Simulation summary

- InGaPAs in P-4m2, +1.5% biaxial strain in the (001) plane, other dimensions held: DFT-PBEsol (remark: doubtful: the gap is so narrow that the bands may be inverted) electron effective mass 0.02 electron masses
- ordered Ge0.25Si0.75 in R3m, #160, +3% (0001) biaxial strain: Tersoff (force field) lowest optical phonon at the zone centre (negative if imaginary) 136.8 cm⁻¹
- Sb in Cmmm, #65: DFT-PBEsol (remark: doubtful) energy relative to the Pm-3m structure -20.45 meV/atom
- AgK2S4Sb in Fddd, #70: DFT (r2SCAN) hole mass (harmonic mean over directions) 1.583 m_e
- Ni3Fe in P2/m: DFT (r2SCAN) density of states within about 0.2 eV of the Fermi level 0.839 states/eV per atom, spin polarisation near the Fermi level -68.51 %, largest spin moment on one atom 2.948 μB; vs experimental value: Ni3Fe (Cu3Au type, Pm-3m): ordered moment 2.97 μB (for Fe, ordered, neutron diffraction)
- Al3AsPSb in Imm2, #44: PET-OMAD-S+D3(BJ) (machine-learned potential) formation energy -0.26 eV per atom
- fcc Cu: EAM (force field) shear modulus (Hill average) 47.96 GPa, Young's modulus (Hill average) 128.9 GPa, elastic constant C11 170.0 GPa, elastic constant C12 121.8 GPa, elastic constant C44 75.80 GPa, Poisson's ratio (Hill average) 0.344; vs experimental value: shear modulus 47 GPa (298 K), Young's modulus 120 GPa (hard drawn), C11 168.4 GPa (fcc), C12 121.4 GPa (cubic, single crystal, 298 K), C44 75.4 GPa (cubic, single crystal, 298 K), Poisson's ratio 0.35 (annealed)
- FO2Ta in P4/mmm, #123, -2.4% [001] uniaxial strain: PET-MAD-S 1.6 (machine-learned potential) energy relative to the unstrained cell 9.956 meV/atom, uniaxial stress, positive in tension -9.172 GPa